Simulation summary

Formula  System  Theory  Remark  Result
amorphous HfO2 with 6.7 OH per nm²  reaction Ru(dmbd)(CO)3 → Ru(dmbd)(CO)2* + CO (Ru(dmbd)(CO)3 = tricarbonyl(2,3-dimethylbutadiene)ruthenium), 1.19 nm² cell  rev-vdW-DF2//r2SCAN+rVV10  r2SCAN+rVV10 missed its lab check on barriers; one patch of a glass that a learned potential made; other bonds change too; the saddle may be that of another motion  activation energy Ea referenced to the adsorbed state 1.79 eV; transition-state level, with the zero of energy at the separated reactants 0.93 eV
SiN:H (amorphous, H content 20 at.%, model Si44N62H26)  reaction Si-N + H2O → Si-OH + H-N of one molecule with one Si-N bond, for one 1.74 Å bond chosen for a low-energy transition state, attacked Si bonded to 4 N, leaving N bonded to 1 H and 2 Si at 115° and 124° to that bond  PBE0-D3(BJ) on r2SCAN+rVV10 geometries  barely checked against measurements; the glass is a bond-switching model; probably about 0.2 eV too low, to judge by coupled cluster on molecules; next to no barrier is left with zero-point energy; the attacked bond doesn't fully break  reaction barrier measured from the molecule's most stable state beside the bond 0.07 eV
α-cristobalite SiO2(101) surface with 4.9 single silanols/nm²  etch step (*CH2)2(*O)SiF + HCl(g) → (*CH2)2SiClF + *OH (HCl breaking the Si-O back bond; CH2 in place of two of the site's O neighbours), 1.63 nm² surface cell  HSE06-D3(BJ)//r2SCAN+rVV10  r2SCAN+rVV10 missed its lab check on barriers; a higher saddle may lie on the way; the saddle covers only a later part of the step; the saddle covers only part of the step  forward barrier from the adsorbed state 2.07 eV; transition-state energy minus the sum of the isolated reactant energies 1.56 eV; reverse activation energy 1.13 eV
Cl/Si(001)-(2×1) with ε∥ = +3.0%  reaction GeH4(g) + Cl* → H* + GeH3Cl(g) (exchange with a surface group; the two bonds swap partners) at a surface Si atom, 2.51 nm² surface cell  HSE06-D3(BJ)//r2SCAN+rVV10  not checked against measurements  Ea (relative to the adsorbed state) 1.46 eV; ΔE‡ measured from the infinitely separated reactants 1.29 eV; barrier for the back reaction of the adsorbed products 1.27 eV; overall reaction barrier, maximum energy rise from any state to a subsequent state, including product desorption 1.46 eV
Re(0001) with 3.8 F per nm² on its terrace  etch step *ReF5 + *F → ReF6(g) (the Re is an adatom, and takes F from the terrace), 1.05 nm² cell  r2SCAN+rVV10  not checked against measurements; a higher saddle may lie on the way  forward activation energy 1.39 eV
β-Si3N4(0001) surface with 6.0 NH2/nm² and 6.0 NH/nm²  reaction N-SiH2Cl* + NH3 → N-SiH2(NH2)* + HCl (co-reactant's ligand exchange; following N-H* + SiH2Cl2 → N-SiH2Cl* + HCl; the grafted Si is bonded to one NH of the surface), 1.50 nm² surface cell  RPBE//r2SCAN+rVV10  r2SCAN+rVV10 missed its lab check on barriers  Ea (relative to the adsorbed state) 0.59 eV; ΔE‡ measured from the infinitely separated reactants 0.58 eV; reverse barrier from an intermediate 0.10 eV; overall reaction barrier, maximum energy rise from any state to a subsequent state, including product desorption 0.73 eV
amorphous Ta2O5  reaction Ta-O + NH3 → Ta-NH2 + H-O of one molecule with one Ta-O bond, at one 2.07 Å bond picked as typical, with the attacked Ta bonded to 6 O, and the leaving O to 3 Ta at angles of 106° and 106° to the bond  r2SCAN+rVV10  barely checked against measurements; a learned potential made the glass; other bonds change too; probably about 0.2 eV too low, to judge by coupled cluster on molecules; the search is unsure in glasses with a metal; includes the molecule's move from another atom, where it may react more easily; the attacked bond doesn't fully break; a higher saddle may lie on the way  reaction barrier measured from the molecule's most stable state beside the bond 1.34 eV
H-passivated Si(001)-2×1, except at the reaction site, with a single subsurface Sb atom just below that site  reaction Si2H6(g) → SiH3* + SiH3* (dissociative adsorption) at the two atoms of one dimer (bare Si and bare Si), 2.36 nm² surface cell  HSE06-D3(BJ)//r2SCAN+rVV10  r2SCAN+rVV10 missed its lab check on barriers; a lower path may exist  Ea (relative to the adsorbed state) 1.58 eV; ΔE‡ measured from the infinitely separated reactants 0.93 eV; reverse activation energy 2.74 eV; overall reaction barrier, maximum energy rise from any state to a subsequent state 1.58 eV